1. KLiCa2Cl6 [R3]: r2SCAN+rVV10 electron DOS mass m_de 0.47 m₀, N_c at room temperature 8.1e+18 cm^-3, energy distance from the lowest conduction band to the next 0.46 eV, hole eff. mass 7.3 m₀, density-of-states mass m_d* for holes 14 m₀, N_V (300 K) 1.3e+21 cm^-3